Formula  System  Method  Remark  Result
gaseous MoCl4(OtBu)  name: (tert-butoxo)tetrachloromolybdenum  G0W0@ωB97X-D3(BJ)//ωB97X-D3(BJ)  not checked against measurements  binding energy of occupied level 25 (counted from the highest, with levels of like energy grouped) 26.3 eV; binding energy of occupied level 26 (counted from the highest, with levels of like energy grouped) 31.9 eV
gaseous IrCp(thf)  name: (cyclopentadienyl)(tetrahydrofuran)iridium  G0W0@ωB97X-D3(BJ)//ωB97X-D3(BJ)  not checked against measurements; a ground state's spin is unsure  binding energy of occupied level 25 (counted from the highest, with levels of like energy grouped) 20.5 eV; binding energy of occupied level 26 (counted from the highest, with levels of like energy grouped) 20.5 eV; binding energy of occupied level 27 (counted from the highest, with levels of like energy grouped) 21.9 eV; binding energy of occupied level 28 (counted from the highest, with levels of like energy grouped) 24.5 eV; binding energy of occupied level 29 (counted from the highest, with levels of like energy grouped) 25.7 eV; binding energy of occupied level 30 (counted from the highest, with levels of like energy grouped) 26.3 eV
gaseous Rh(C5Me5)(C2H4)  name: (ethylene)(pentamethylcyclopentadienyl)rhodium  G0W0@ωB97X-D3(BJ)//ωB97X-D3(BJ)  not checked against measurements  binding energy of occupied level 25 (counted from the highest, with levels of like energy grouped) 26.9 eV
gaseous Rh(MeCp)2  name: bis(methylcyclopentadienyl)rhodium  G0W0@ωB97X-D3(BJ)//ωB97X-D3(BJ)  not checked against measurements  binding energy of occupied level 25 (counted from the highest, with levels of like energy grouped) 21.1 eV; binding energy of occupied level 26 (counted from the highest, with levels of like energy grouped) 22.3 eV; binding energy of occupied level 27 (counted from the highest, with levels of like energy grouped) 23.7 eV; binding energy of occupied level 28 (counted from the highest, with levels of like energy grouped) 26.7 eV